First-principles data

[r2SCAN ΔSCF on r2SCAN+rVV10 geometries] clean Mo(110) surface, surface Mo atom (bonded to 10 Mo, and to Zn of the adsorbate; level with the adsorbate-free surface's top heavy atom; one of 3 alike) beside reacted ZnMe2 (split into CH3Zn (on Mo) and CH3 (on Mo)), adsorbed at a surface density of 0.89 × 10¹⁴ per cm² (remark: its lab check passed, but had no case like this; other products may be lower): core-level Mo 3d5/2 binding energy (from the Fermi level, calibrated to one measured line) = 227.63 eV, core-level Mo 3d5/2 binding-energy shift (relative to the substrate's own line) = -0.26 eV, initial-state part of the Mo 3d5/2 shift (relative to the substrate's own line) = -0.16 eV, final-state (screening) part of the Mo 3d5/2 shift (relative to the substrate's own line) = -0.10 eV